First-principles data

[HSE06] ZrHfCTe (space group P63mc), neutral hydrogen in an interstitial position (H_{i}), 32 atoms/cell: density of electronic states g(E) within roughly 0.4 eV on either side of the Fermi level = 0.230 states/eV per atom
[LDA] Si4C (space group I41/amd), arsenic at the silicon position (As_{Si}) (next to 2 C), 1/40 substitution (remark: doubtful: it includes the strain energy of another functional's geometry): substitution energy E_sub = 0.75 eV
[HSEsol] Co3ZrSc2 (space group P4/mmm), hafnium at the scandium position (Hf_{Sc}), 1/8 substitution: density of electronic states g(E) within roughly 0.4 eV on either side of the Fermi level = 0.358 states/eV per atom, spin polarisation near the Fermi level = 26.26 %, total magnetization of the cell = 6.311 Bohr magnetons, max. atomic spin moment ms = 1.511 Bohr magnetons
[r2SCAN+rVV10] NiCo5Mn6 (space group Immm), (001)-oriented surface, d_slab = 12.0 Å: γ_surf = 2.79 J m-2
[HSE06] Zr6MgN (space group P-1), neutral interstitial zirconium (Zr_{i}), 24-atom cell, chemical potentials of the pure elements (remark: doubtful: it includes the strain energy of another functional's geometry): formation enthalpy = 2.50 eV
[LDA] tantalum ditelluride (TaTe2) (space group R3m), freestanding sheet, layer number N = 1: density of electronic states g(E) within roughly 0.2 eV on either side of the Fermi level = 0.963 states/eV per atom
[PBEsol] Ag2BaTe2 (space group Pnma), (010)-oriented surface, d_slab = 4.6 Å: VBM depth below vacuum = 4.57 eV
[PBEsol] AlMgB4 (space group P6/mmm), indium at the magnesium position (In_{Mg}), 1/4 substitution: density of electronic states g(E) within roughly 0.4 eV on either side of the Fermi level = 0.097 states/eV per atom
[OFR2] FeNb4P (space group P4/mcc), tantalum at the niobium position (Ta_{Nb}), 1/16 substitution: density of electronic states g(E) within roughly 0.4 eV on either side of the Fermi level = 0.943 states/eV per atom
[r2SCAN+D3(BJ)] Sn2ZrS5Se (space group Cm): average volume per atom = 23.7 Å3/atom
[CAM-B3LYP] Ga5IrU (space group P4/mmm), aluminum at the gallium position (Al_{Ga}) (12-fold site), 1/20 substitution (remark: doubtful): theoretical largest energy gap near the Fermi level = 1.331 eV, theoretical occupied-unoccupied gap = 1.331 eV
[PET-OMat-S (machine-learned potential)] RhNaSe2 (space group R-3m), (11-20)-oriented surface, d_slab = 7.6 Å: γ_surf = 0.70 J m-2